hexagonal Fe2Se3O9 (P6_3/m) / mBJ (remark: not the ground state) / maximum atom-resolved spin moment 4.157 μ_B